reaction SiH3SiH* → SiH3* + SiH* on Si/Ti-terminated C54-TiSi2(131) (axes a < b < c); harmonic transition-state theory on optB88-vdW//rev-vdW-DF2 (remark: the same calculation in rev-vdW-DF2 missed its lab check on barriers); base-10 logarithm of the per-site reverse rate constant in s⁻¹ at 300 °C and unit coverages: 6.3
pristine TiN(100) compared to amorphous Si3N4 bearing NH2 (4.3 nm⁻²) and NH (4.3 nm⁻²), initial uptake of RuO4 after the inhibitor trimethoxy(propyl)silane (100 Pa; a full layer wherever it stays), precursor partial pressure 10 Pa; transition-state theory on optB88-vdW//r2SCAN+rVV10 (no better than guessing on published processes) (remark: r2SCAN+rVV10 missed its lab check on sticking probabilities; first steps on ideal surfaces, not a film's selectivity; one patch of a glass that a learned potential made; the limits are for a further step that takes 1 s or no time; the slab has a lower form; this approach missed its lab check on selectivity); lower bound on log10 of the TiN(100):Si3N4 uptake-rate ratio at 350 °C: 6.7; upper bound of the log10 uptake-rate ratio of TiN(100) to Si3N4 at 350 °C: 8.4
V_O defect in amorphous InGaZnO4 generated with a cooling rate of 3 K/ps, S2 (168-atom structural model); HSE06 (relaxed in HSE06) + transition-state theory with r2SCAN prefactors (remark: a learned potential made the glass; not checked against measurements; corrected for the glass's own relaxation); log D (base 10, D in cm²/s) at 100 °C with EF pinned at the CBM and trapping in the 0 charge state: -20.3; log D (base 10, D in cm²/s) at 200 °C with EF pinned at the CBM and trapping in the 0 charge state: -15.9; log D (base 10, D in cm²/s) at 300 °C with EF pinned at the CBM and trapping in the 0 charge state: -13.0; log D (base 10, D in cm²/s) at 400 °C with EF pinned at the CBM and trapping in the 0 charge state: -11.0
formation of the GeCl(NH3)⁺/Cl⁻ ion pair in electron collisions with free GeCl2(NH3) molecules; ωB97M-V//ωB97X-D3(BJ) (remark: not checked against measurements); thermodynamic threshold energy at 0 K: 6.82 eV
dissociation of adsorbed SiHI into SiH* and I* on Si-terminated TaSi2(10-12); r2SCAN+rVV10//rev-vdW-DF2 (remark: not checked against measurements; the surface itself rearranges); ΔE_rxn (species adsorbed separately): -0.65 eV
interstitial hydrogen near the Si3N4/Si(001) heterointerface, 7.2 Å into Si from interface 1, 2 Si bonds at q = +1, 1 Si bonds at q = -1; HSE06 (remark: one site in one model; this method missed its lab check); isotropic 29Si hyperfine splitting constant of the atom bearing the most spin density, in the 0 charge state: -112.4 MHz
(-111) face of β-ZrF4, reaction Zr* + 4 F* + CH3OH(g) → Zr vacancy + ZrF3(OCH3)(g) + HF(g) at a top Zr atom (originally bonded to 6 F), in-plane supercell area: 1.80 nm2; HSE06-D3(BJ)//r2SCAN+rVV10 (remark: r2SCAN+rVV10 missed its lab check on which materials etch); overall reaction energy, normalized per atom removed: 2.74 eV
single yttrium atom adsorbed on a suspended InSe monolayer; HSE06 (remark: a further charge may be stable; a charge is only barely stable); preferred charge state when the Fermi level lies at the middle of the band gap: 1 e; highest stable charge state: 2 e; lowest accessible stable charge state q: -1 e
non-crystalline SiCN hydrogenated to 39 at.% H (cell formula Si36N22C28H54), reaction Si-H + NH3 → Si-NH2 + H2 of one molecule with one Si-H bond, at one 1.49 Å bond picked for a low product, with the attacked Si bonded to 1 H, 2 N and 1 C, and the leaving H to 1 Si; rev-vdW-DF2 on r2SCAN+rVV10 geometries (remark: the same calculation in r2SCAN+rVV10 missed its lab check on reaction energies; the glass is a bond-switching model); ΔEr (free gas + empty glass → reacted glass + free gaseous byproduct, < 0 if favorable): -0.66 eV
a-InGaZnO (In:Ga:Zn = 1:3:6), O atom (bonded to 1 Ga and 2 Zn; 2.60 Å from the defect) at interstitial H (charge -1; as H on metal; nearest metals Ga at 1.6 Å, Zn at 1.9 Å, Zn at 2.6 Å, Ga at 2.7 Å and Ga at 3.1 Å); LAK on r2SCAN geometries (remark: such values missed their lab check; a learned potential made the glass; usually not the lowest form at this charge); C_Q (e²qQ/h) of ¹⁷O: 2.87 MHz
bare W(110) surface, reaction C11H19O2* + H2O → Hthd + OH* at a full inhibitor layer of 2,2,6,6-tetramethyl-3,5-heptanedione (enol) (bound by Hthd → C11H19O2* + ½ H2; 1.3 per nm²), 1.48 nm² periodic slab model; r2SCAN+rVV10; lower limit on the imaginary-mode wavenumber at the TS: 272 cm⁻¹; zero-point energy correction to the transition-state energy relative to the separated reactants: 0.02 eV
HfF4(100) slab, reaction Hf* + 4 F* + 4 Ga(NMe2)3(g) → Hf vacancy + Hf(NMe2)4(g) + 4 GaF(NMe2)2(g) at a top Hf atom (originally bonded to 6 F), in-plane supercell area: 1.52 nm2; ωB97M-V//r2SCAN+rVV10 (remark: r2SCAN+rVV10 missed its lab check on which materials etch); overall reaction energy, normalized per atom removed: 5.61 eV
substitutional Pd on the Ta site in amorphous Ta2N, avg. over sites; RPBE on r2SCAN geometries (remark: not checked against measurements; a learned potential made the glass); ΔE_sub, reference: bulk Pd, bulk Ta: 1.12 eV
gaseous tetrakis(ethylmethylamido)zirconium (Zr(NEtMe)4), C atom (bonded to 3 H and N; one of 4 alike), free molecule; HSE06 ΔSCF on r2SCAN+rVV10 geometries (remark: its lab check passed, but lacked some of these elements); C 1s core ionization energy (vacuum-level reference, calibrated using one measured peak): 290.74 eV; ΔBE(C 1s) vs. gas-phase CH4 (reference C bonded to 4 H): -0.10 eV
hexagonal La2O3 in P-3m1, point defect Ta_La; r2SCAN with HSE06 band edges (remark: a charge may not be stable); zero-phonon line for hole capture in charge state +1: 4.22 eV; Franck–Condon shift for hole capture at charge +1: 1.37 eV; average vibrational quantum for hole capture by a center of charge +1: 52 meV; classical NMP hole-capture barrier (initial charge state +1): 1.48 eV; 300 K emission peak width (FWHM) for capture of a VBM hole by the +1 charge state: 0.72 eV
layered hexagonal (held flat) AlN with Cr on 41.7% of the cation sites, stress-free, one quasi-random Al28Cr20N48 cell; r2SCAN+rVV10 (remark: not checked against measurements; an electronic state is unsure); a-axis lattice parameter: 3.363 Å; c-axis lattice constant: 4.126 Å